First-principles data

With GGA-PBEsol, we obtain for CdZnS2 in P3m1, no. 156 a volume of 22.0 A^3/atom.
With GGA-PBEsol, we obtain for CoAu2Cu in C2/m, no. 12 (-1% (100) biaxial strain) a volume of 14.1 A^3/atom.
Calculations on Zn2InGaAl2O8 in Pm, no. 6 with GGA-PBE yield a volume of 11.1 A^3/atom.
With GGA-PBEsol, we obtain for Y2InGaO6 in P-6m2, no. 187 a volume of 13.1 A^3/atom.
Calculations on MgZn2O3 in P3m1, no. 156 (P3m1 ordering, 17% unlike pairs) with GGA-PBE yield a volume of 12.3 A^3/atom.
With r²SCAN, we obtain for Pt3PdSi4 in Pm, no. 6 (+1.5% [100] uniaxial strain) a volume of 15.1 A^3/atom.
With r²SCAN, we obtain for Fe4CoPtNi2 in P4/mmm, no. 123 a volume of 12.0 A^3/atom.
Calculations on Pt2Pd2GeSi in Cm, no. 8 with r²SCAN yield a volume of 16.0 A^3/atom.